Computed values

| Formula | Symmetry | Theory | Remark | Mixing enthalpy with respect to C2/m CaCr₂O₆ and C2/m CaMo₂O₆ [meV/atom] |
|---|---|---|---|---|
| CaCrMoO6 | Cm | PET-OMat-S (machine-learned potential) | doubtful: the cell and its end members may not have kept one structure | -22.66 |